First-principles data

With r2SCAN, we obtain for Ag2In2SiS6 [Cc] a stiffness coefficient c11 of 69.3 GPa, a stiffness coefficient c12 of 29.9 GPa, a stiffness coefficient c13 of 22.0 GPa, a stiffness coefficient c22 of 53.7 GPa, a stiffness coefficient c23 of 26.7 GPa and a stiffness coefficient c33 of 64.2 GPa.
Calculations on Gd3WO6(BO3) [P63] (at 600 K) with r2SCAN yield an upper cut-off frequency enclosing 50% of the integrated spectral thermal conductivity κ(ω) for 100 nm grains of 52 1/cm and an upper cut-off frequency enclosing 90% of the integrated spectral thermal conductivity κ(ω) for 100 nm grains of 254 1/cm.
With r²SCAN+SOC, we obtain for electrons in the conduction band of rhombohedral Ga2MgO6Ti [R3] a maximum PF/τ at 300 K of 23 ×10¹⁰ W/(m K² s), a maximum PF/τ at 600 K of 25 ×10¹⁰ W/(m K² s) and a maximum PF/τ at 900 K of 22 ×10¹⁰ W/(m K² s).
With HSE06+SOC, we obtain for orthorhombic Ba3CrO6 [Cmc2_1] (remark: The electrons are so heavy that they may hop rather than move in bands, which the calculation assumes) an equilibrium electron-hole pair density of the undoped crystal at 900 K of 1.7e+16 per cm³.